Computed values

Crystal, Space group, Functional, Result
MnSnO3(OH), "Cc, #9", r2SCAN+rVV10, net magnetization 0.00 μB per atom
CuN2I, "Pmn21, #31", r²SCAN, mass density 3.51 g/cc; energy relative to the most stable decomposition products 19 meV/atom; cohesive energy of the solid 3.78 eV per atom
Sn2SbSe2I3, "Cmc21, #36", r2SCAN+rVV10, ΔH_f -0.39 eV per atom
AgAuF5, P2/c, r²SCAN, ΔH_f -1.24 eV per atom
IrO(OH), Pmn21, r²SCAN, calculated minimum direct energy gap 2.07 eV
Sr2Au3P2I, "R-3m, #166", GGA-PBE, net magnetization 0.00 μB per atom
Rb3MnO4, I-42m, GGA-PBE, largest atom-resolved magnetic moment 1.39 Bohr magnetons; magnetisation μ_0M 0.00 T; energy of the lowest non-ferromagnetic order relative to the ferromagnetic state -2 meV per magnetic atom
Na3Fe6O10, "P1, #1", r2SCAN+U, mass density 4.57 g/cc; energy relative to the most stable decomposition products 51 meV/atom